(0001)-oriented wurtzite GaN between short-circuited carbon-terminated TiC(111) electrodes, 8 cation planes thick, rock-salt TiC strained to fit the film, single domain, at the interface that the polarization points toward; r²SCAN+rVV10 (remark: not checked against measurements; an interface reacted; the film reconstructed here); N_contacts/A for N(film)–Ti(electrode) 34.2 per nm²; shortest N(film)–Ti(electrode) distance 2.19 angstrom; ⟨d⟩ of N(film)–Ti(electrode) contacts 2.26 angstrom
capacitor stack at 0 V (film: wurtzite Al0.67Sc0.33N (0001), both electrodes: Ti (0001)), 8 cation planes thick, ordered alloy with zigzag chains of the rarer cation, hcp Ti strained to fit the film, single domain, at the interface that the polarization points toward; r²SCAN+rVV10 (remark: not checked against measurements; an electrode reconstructed; an interface reacted); N_contacts/A for N(film)–Ti(electrode) 54.3 per nm²; shortest N(film)–Ti(electrode) distance 2.00 angstrom; ⟨d⟩ of N(film)–Ti(electrode) contacts 2.09 angstrom; N_contacts/A for Al(film)–Ti(electrode) 21.7 per nm²; shortest Al(film)–Ti(electrode) distance 2.59 angstrom; ⟨d⟩ of Al(film)–Ti(electrode) contacts 2.92 angstrom
(0001)-oriented wurtzite AlN between short-circuited nitrogen-terminated TiN(111) electrodes, 8 cation planes thick, rock-salt TiN strained to fit the film, abrupt single-domain model, at the interface that the polarization points away from; r²SCAN+rVV10 (remark: not checked against measurements; an electrode reconstructed); N_contacts/A for N(film)–Ti(electrode) 12.0 per nm²; shortest N(film)–Ti(electrode) distance 2.02 angstrom; ⟨d⟩ of N(film)–Ti(electrode) contacts 2.02 angstrom; N_contacts/A for Al(film)–Ti(electrode) 36.0 per nm²; shortest Al(film)–Ti(electrode) distance 3.16 angstrom; ⟨d⟩ of Al(film)–Ti(electrode) contacts 3.16 angstrom
a shorted capacitor of wurtzite Al0.67Sc0.33N (0001) between Ti-ended TiN(111) electrodes, 8 cation planes thick, ordered alloy with zigzag chains of the rarer cation, at +2% biaxial strain, rock-salt TiN strained to fit the film, abrupt single-domain model, at the interface that the polarization points away from; r²SCAN+rVV10 (remark: not checked against measurements); N_contacts/A for N(film)–Ti(electrode) 24.3 per nm²; shortest N(film)–Ti(electrode) distance 2.22 angstrom; ⟨d⟩ of N(film)–Ti(electrode) contacts 2.32 angstrom; N_contacts/A for Al(film)–Ti(electrode) 13.9 per nm²; shortest Al(film)–Ti(electrode) distance 2.61 angstrom; ⟨d⟩ of Al(film)–Ti(electrode) contacts 2.84 angstrom